Calculated properties

* Ti2Ba2O5 (space group P4/mmm, No. 123), neutral Ba-on-Ti antisite defect (BaTi), 36-atom cell, chemical potentials of the pure elements: r2SCAN defect formation energy 2.16 eV
* (100) CdSbP surface (space group C2, No. 5), 4.4 Å thick: HISS ionisation energy 5.06 eV
* Nb6CN5 (space group P-6m2, No. 187), substitutional O on the N site (ON) (site 2 of 3), 1/20 substitution: PBEsol DOS within ~0.4 eV of E_F 0.251 states/eV per atom
* MnTi4Se8 (space group I-4m2, No. 119), neutral interstitial H (H_i), 26 atoms per supercell: PBEsol maximum host-atom displacement 0.249 Å
* IrRu4Sc6 (space group Imm2, No. 44): MACE-MPA-0 (machine-learned potential) volume 17.9 Å³ per atom
* Sn2SrTe3 (space group C2/m, No. 12), substitutional S on the Te site (STe) (site 1 of 2), 1/15 substitution: PBEsol theoretical largest eigenvalue gap in the neighborhood of the Fermi level 0.810 eV, theoretical energy gap between occupied and unoccupied states 0.810 eV
* (110) AuLa2Ge surface (space group P4/mmm, No. 123), 10.3 Å thick: r2SCAN+SOC work function 3.36 eV
* (10-10) anti-NiAs-type RhB surface, 8.7 Å thick: LDA (remark: doubtful: it includes the strain energy of another functional's geometry) specific surface energy 2.91 J/m^2